Simulation summary

compound & symmetry & system & theory & remark & result \\
\hline
Ru(0001) with one hcp-bound O atom per four top-layer Ru atoms (2×2 periodicity) & - & Si atom (in C3H7ClSi; bonded to C and Cl, and to O and Ru of the surface) of reacted Si(nPr)Cl3 (split into C3H7ClSi (on O and Ru) and 2 × Cl (on Ru)), surface coverage 0.99 nm⁻² & PBEsol ΔSCF on r2SCAN+rVV10 geometries & its lab check passed, but had no case like this; other products may be lower & binding energy E$_{b}$ of the silicon 2p3/2 level with respect to the Fermi energy after calibration to one experimental line 100.29 eV \\
zinc-blende Ge$_{0.5}$Si$_{0.5}$ & - & $\mathrm{Na_{Si}}$ center, μ$_{i}$ = μ$_{i}$(pure element) for every species & rev-vdW-DF2 with HSE06 band edges & not checked against measurements & formation energy ΔE$_{f}$ with the Fermi level at the center of the bandgap 2.71 eV; equilibrium charge state for a mid-gap Fermi level 0.00 e \\
monoclinic HfO2 & P21/c & N on O's site, in its lowest form at each charge & hybrid DFT (HSE06) & not checked against measurements & variation in defect formation energy with Fermi level at the top of the valence band, charge state -1, isotropic volume change of -1.5% 59 meV; variation in defect formation energy with Fermi level at the top of the valence band, charge state -1, isotropic volume change of +1.5% -37 meV; formation enthalpy change of the defect in charge state -1 with -2% equibiaxial strain in the (001) plane, Fermi energy at the valence-band edge 167 meV; formation enthalpy change of the defect in charge state -1 with +2% equibiaxial strain in the (001) plane, Fermi energy at the valence-band edge -99 meV; formation energy change ΔE$_{form}$ at the VBM for defect charge -1 (uniaxial stress ∥ [100], -1% strain) 56 meV; formation energy change ΔE$_{form}$ at the VBM for defect charge -1 (uniaxial stress ∥ [100], +1% strain) -52 meV \\
O_i in a-In-Zn-O (In:Zn = 1:2) & - & at a site where it rests at charge 0 as a peroxide ion, with O bonded to Zn at 1.97 Å, In at 2.09 Å, and O bonded to Zn at 2.06 Å, Zn at 2.12 Å, Zn at 2.18 Å & DFT (r2SCAN) & a learned potential made the glass; not checked against measurements, and a related check on crystals missed; a single hole may be bound too weakly; one site in one model; a lower form of another sort isn't counted & E$_{CBM}$ - E(0/-) 0.18 eV; E$_{CBM}$ - E(-/2-) 0.40 eV; E(0/-) - E$_{VBM}$ 0.74 eV; E(-/2-) - E$_{VBM}$ 0.51 eV \\
interstitial H in amorphous In-Ga-Zn-O with an In:Ga:Zn atomic ratio of 2:1:2 & - & 161-atom model no. 2 & DD-PBE0 & a learned potential made the glass; not checked against measurements & conduction band minimum minus the (+1/-1) transition level from the lowest formation energy over sites in each charge state (only the hydride included for -1) -0.68 eV; E$_{C}$ − ε(+1/-1) with each charge state at its lowest-energy site -0.48 eV \\
InGaZnO$_{4}$ quenched into the amorphous state at 270 K ps⁻¹ & - & In atom (bonded to 6 O; 3.22 Å from the defect) at an O vacancy holding one H (charge -1; as H on metal; the missing O was bonded to 1 In, 1 Ga and 1 Zn; nearest metals Zn at 1.5 Å, Ga at 2.0 Å, In at 2.8 Å, In at 3.2 Å and Ga at 3.3 Å) & HSE06 on r2SCAN geometries & such values missed their lab check, which had only other elements; a learned potential made the glass; it may ionize in a larger cell; metals trap two of the electrons, and in HSE06 such forms are almost never as stable as charge +1 & quadrupole coupling constant C_Q of ¹¹⁵In 178 MHz \\
the reaction SiCl4* → SiCl3* + Cl* on Si-terminated tetragonal MoSi2(112) precovered with 12.1 O per nm² & - & 1.24 nm² cell & harmonic transition-state theory on r2SCAN+rVV10//rev-vdW-DF2 & the same calculation in rev-vdW-DF2 missed its lab check on clean surfaces' barriers; the surface itself rearranges; the layer rearranges into a lower form than its reference; the layer has a lower arrangement that the search missed; may include a further rebuilding of the surface & lg(k$_{rev}$/s⁻¹) at 300 °C, site-normalised, unit coverages -2.3 \\
amorphous Si$_{3}$N$_{4}$ surface with 4.3 NH$_{2}$ nm⁻² and 4.3 NH nm⁻² & - & dicarbonyl(methylcyclopentadienyl)(nitrosyl)molybdenum adsorbed on a full inhibitor layer of acetic acid (bound by AcOH + NH2* → C2H3O2* + NH3; 4.3 per nm²), 1.16 nm² of surface per supercell & r2SCAN+rVV10 & one patch of a glass that a learned potential made; the slab has a lower form & shortest distance from the molecule's O to an inhibitor's H 2.41 angstrom; z(Mo, precursor) − z(top heavy atom, undisturbed layer) 1.5 angstrom; net Bader charge on the adsorbed molecule 0.01 e \\